Computed values

Within HSE, Pr7ScNi8Bi8 (F-43m) is found to have a formation energy of -0.81 eV/atom.
Within r²SCAN, wolframite-type MnMoO4 is found to have a density of 5.32 g/cm³, an energy above competing phases of -58 meV/atom and a cohesive energy of 5.53 eV/atom. In the lab, MnMoO4 (C2/m) shows a density of 4.05 g/cm³.
Within r2SCAN+rVV10, monoclinic LiAl2Te3I (Cm) is found to have a theoretical band gap of 2.27 eV.
Within r²SCAN, the hexagonal intermetallic Mg2In (0001) surface (P-62m) is found to have a surface energy of 0.65 J/m2.
Within r²SCAN, hexagonal ordered MnSb0.25As0.75 (P-6m2) is found to have a formation energy of -0.37 eV/atom.
Within r²SCAN, a (114) slab of tetragonal niobium gallium antimonide (Nb5Ga2Sb) (I4/mcm) is found to have a work function of 4.03 eV.
Within r²SCAN, a neutral carbon vacancy in monoclinic tantalum niobium carbide (Ta2NbC2) (C2/c) is found to have an energy of a vacancy of the most electronegative element of 2.23 eV and a change of the net moment by a vacancy of 0.00 μB.
α-Sr3(PO4)2 (R-3m) was studied in the study of doping limits (r2SCAN+rVV10, against HSE06's band edges), where its n-type doping limit below the conduction-band bottom equals 2.10 eV and its p-type doping limit above the valence-band top equals 0.84 eV.